Simulation summary

Calculations on an atomically thin sheet of Pd3NiSe8 (C2/m) (1-layer) with LDA yield an ionization potential of 5.48 eV.
With AM05, we obtain for the (11-20) face of La2Pt3PdSn2 (P3m1) (film 6.9 angstroms in thickness) a DOS near EF (about ±0.2 eV) of 0.627 states/eV per atom.
With r2SCAN, we obtain for the (001) face of VMo2 (I4/mmm) (film 13.8 angstroms in thickness) a surface formation energy of 3.81 J m-2.
With PBEsol, we obtain for the (11-20) face of Co2Ag3Cu (P3m1) (film 4.0 angstroms in thickness) a vacuum work function of 4.52 eV.
Calculations on Pt10CdSbSi2 (I4/mmm) with PET-OMat-S (machine-learned potential) yield an arithmetic mean of the Voigt and Reuss shear moduli of 55.28 GPa, an isotropic Young's modulus in the Voigt–Reuss–Hill (VRH) scheme of 151.1 GPa, a highest Gamma-point phonon wavenumber of the calculated cell of 353.2 1/cm, a mixing enthalpy with respect to P4/mmm Pt5CdSi and P4/mmm Pt5SbSi of -23.42 meV atom⁻¹, a Poisson's ratio (Hill) of 0.366 and a polycrystalline longitudinal sound velocity of 4.008 km s⁻¹.
With PBEsol, we obtain for Hf2Ir (I4/mmm) a calculated Eg of 0.00 eV.
With HSE06, we obtain for a neutral As-site vacancy (V_As) (site 3 of 3) in In4GaP2As3 (P1) (supercell of 30 atoms) a calculated widest gap in the density of states around EF of 0.613 eV and a calculated gap between the highest occupied and lowest unoccupied levels of 0.000 eV.
With r2SCAN, we obtain for substitutional Nb on the vanadium site (Nb_V) (site 2 of 2) in YInV2O8 (I-4m2) (1 in every 6 substituted) a lattice constant a of 7.019 Å, a c-axis length of 6.332 Å, a mean dopant–neighbour distance over the 4 closest atoms of 1.828 Å and an atomic volume change ΔΩ/Ω0 of 1.815 %.
Calculations on InGaAl2N3P (Cm) with r2SCAN yield a mixing enthalpy with respect to Cmm2 Ga2Al2N3P and Cmm2 In2Al2N3P of 15.49 meV atom⁻¹.
With HSE06, we obtain for the (110) face of Fr3FeF6 (Fm-3m) (film 10.1 angstroms in thickness) an average nearest-neighbor distance of 2.278 Å, a slab thickness between the outermost nuclei of 9.164 Å and a shortest interatomic distance d_min of 1.909 Å.
Calculations on the (100) surface of MgPd5Zn2 (I4/mmm) (4.1 Å film) with BEEF-vdW yield a DOS near EF (about ±0.2 eV) of 0.195 states/eV per atom.
Calculations on a neutral native Sn interstitial (Sn_i) in Pt9Sn2Sb (P4/mmm) (supercell of 24 atoms) with r2SCAN+SOC yield a DOS near EF (about ±0.4 eV) of 0.531 states/eV per atom.
With BLYP, we obtain for Ti2Ag (I4/mmm) a DOS near EF (about ±0.4 eV) of 0.888 states/eV per atom.
With optB88-vdW, we obtain for a neutral Al-on-Ti antisite (Al_Ti) in Ti6Ir7Al16 (Fm-3m) (supercell of 29 atoms) a DOS near EF (about ±0.4 eV) of 0.496 states/eV per atom.
With r2SCAN+rVV10, we obtain for the (001) face of Rh2Zn (I4/mmm) (film 16.4 angstroms in thickness) a vacuum work function of 5.19 eV.
With r2SCAN-L, we obtain for V3WO8 (Immm) a DOS near EF (about ±0.4 eV) of 0.416 states/eV per atom, a DOS spin polarization near EF of 96.14 % and a highest spin moment of any atom of 1.640 Bohr magnetons.